Simulation summary

* Ca$_{3}$LaAl$_{8}$ [R3m], neutral Ca vacancy (next to 12 Al, 1 Ca and 3 La), periodic cell with 48 atoms: HSE density of states within about 0.4 eV of the Fermi level 0.435 states/eV per atom
* Ba$_{2}$CuAuO$_{4}$ [P4/mmm], neutral Cu vacancy, periodic cell with 32 atoms: GGA-PBEsol density of states within about 0.4 eV of the Fermi level 0.720 states/eV per atom, spin polarisation near the Fermi level -27.89 %, largest spin moment on one atom 0.236 μB
* LaCuIn$_{3}$ [Fmm2]: HSE density of states within about 0.4 eV of the Fermi level 0.286 states/eV per atom, shear modulus (Hill average) 32.39 GPa, Young's modulus (Hill average) 83.51 GPa, Poisson's ratio (Hill average) 0.289, longitudinal speed of sound in a polycrystal 3.805 km/s, transverse speed of sound in a polycrystal 2.072 km/s
* 1T-NbS2 [P-3m1], Ru substituting for Nb, 1 in 9: GFN1-xTB (tight binding) (remark: doubtful: it relaxed to a cell whose proportions differ from the given one's by over 8%) density of states within about 0.4 eV of the Fermi level 0.811 states/eV per atom
* CaPdAlSi$_{2}$ [I-4m2], neutral Pd vacancy, periodic cell with 45 atoms: vdW-DF-cx density of states within about 0.4 eV of the Fermi level 0.221 states/eV per atom
* NbCo$_{4}$Al [F-43m]: HSE density of states within about 0.4 eV of the Fermi level 0.254 states/eV per atom, spin polarisation near the Fermi level -28.15 %, largest spin moment on one atom 1.972 μB
* PtPd$_{2}$Ag$_{3}$ [P-3m1]: r²SCAN (remark: doubtful) density of states within about 0.4 eV of the Fermi level 0.570 states/eV per atom
* BaSr$_{2}$Cu [R3m]: r²SCAN density of states within about 0.4 eV of the Fermi level 1.009 states/eV per atom
* LaZnSi [P63/mmc], neutral C interstitial, 36-atom cell: HSE density of states within about 0.4 eV of the Fermi level 0.394 states/eV per atom
* TiMo$_{2}$RuN$_{4}$ [P-3m1]: optB86b-vdW density of states within about 0.4 eV of the Fermi level 0.641 states/eV per atom
* Pd$_{7}$Al [Fm-3m]: WC density of states within about 0.4 eV of the Fermi level 1.164 states/eV per atom
* SnSi$_{15}$ [P3m1]: AM05 density of states within about 0.4 eV of the Fermi level 0.074 states/eV per atom
* TaNb$_{2}$MoS$_{8}$ [Pmm2], neutral S vacancy (site 1 of 4), periodic cell with 24 atoms: LDA (remark: doubtful: the average over energy may be far from the value at the Fermi level itself, and can even change the other way) density of states within about 0.4 eV of the Fermi level 0.538 states/eV per atom
* In$_{3}$Sn [P4/mmm], neutral Sn vacancy, periodic cell with 32 atoms: GGA-PBEsol (remark: doubtful) density of states within about 0.4 eV of the Fermi level 0.481 states/eV per atom
* HfZr$_{6}$N$_{7}$ [I4/mmm], O at the N position (site 2 of 4), 7.14% O-doped: r2SCAN+SOC density of states within about 0.4 eV of the Fermi level 0.331 states/eV per atom
* ZrV$_{6}$Mn$_{2}$ [C2/m]: MS-B86bl density of states within about 0.4 eV of the Fermi level 1.040 states/eV per atom
* Sc$_{4}$Ru$_{3}$Ga [R-3m], neutral Sc vacancy (next to 1 Ga, 7 Ru and 6 Sc), periodic cell with 32 atoms: GGA-PBEsol density of states within about 0.4 eV of the Fermi level 0.535 states/eV per atom
* W$_{5}$GeSi$_{9}$ [I4mm], Ti at the W position (site 3 of 5), 10% Ti-doped: v2-sregTM density of states within about 0.4 eV of the Fermi level 0.199 states/eV per atom
* PtCuTe$_{4}$ [P2/m], neutral Cu vacancy, periodic cell with 48 atoms: GGA-PBEsol density of states within about 0.4 eV of the Fermi level 0.521 states/eV per atom
* L12 titanium trialuminide [Pm-3m], Sn at the Al position, 1 in every 24 substituted: HSEsol density of states within about 0.4 eV of the Fermi level 0.454 states/eV per atom
* Li$_{2}$MnZrSe$_{4}$ [P2/m]: r²SCAN (remark: not the ground state) density of states within about 0.4 eV of the Fermi level 0.101 states/eV per atom, spin polarisation near the Fermi level 58.57 %, largest spin moment on one atom 4.511 μB
* ZrTi$_{3}$Fe$_{4}$ [P4/mmm], neutral Fe vacancy, periodic cell with 32 atoms: r2SCAN-L density of states within about 0.4 eV of the Fermi level 0.419 states/eV per atom
* Nb$_{11}$Mo [C2/m], neutral Nb vacancy (site 5 of 5), periodic cell with 36 atoms: HSE03 density of states within about 0.4 eV of the Fermi level 1.127 states/eV per atom
* ScVFe4 [F-43m], Lu substituting for Sc, 1 in 4: r²SCAN (remark: doubtful) density of states within about 0.4 eV of the Fermi level 0.732 states/eV per atom, spin polarisation near the Fermi level -39.61 %, net spin moment of the cell 24.87 μB, largest spin moment on one atom 2.666 μB
* Mg$_{2}$FeO$_{4}$ [Fddd], neutral Mg vacancy, periodic cell with 28 atoms: MS1 density of states within about 0.4 eV of the Fermi level 0.284 states/eV per atom, spin polarisation near the Fermi level 19.86 %, net spin moment of the cell 12.21 μB, largest spin moment on one atom 3.302 μB
* Sr$_{2}$Au$_{2}$Al [C2/m]: GGA-PBEsol density of states within about 0.4 eV of the Fermi level 0.633 states/eV per atom
* BaCuZnAl [R3m], Ge at the Al position, 1 in every 8 substituted: r²SCAN density of states within about 0.4 eV of the Fermi level 0.517 states/eV per atom
* MnAl$_{2}$ [Fddd]: HSE density of states within about 0.4 eV of the Fermi level 0.440 states/eV per atom, spin polarisation near the Fermi level -40.42 %, largest spin moment on one atom 3.444 μB
* CaPt$_{2}$AlGe [P4/nmm], Pb at the Al position, 10% Pb-doped: r²SCAN density of states within about 0.4 eV of the Fermi level 0.506 states/eV per atom
* anti-ReO3-type sodium nitride: HSE density of states within about 0.4 eV of the Fermi level 0.612 states/eV per atom
* ThOs$_{2}$ [Fd-3m], Y at the Th position, 12.5% Y-doped: GGA-PBEsol density of states within about 0.4 eV of the Fermi level 0.928 states/eV per atom
* TaNb$_{15}$ [Cmmm]: TM density of states within about 0.4 eV of the Fermi level 1.439 states/eV per atom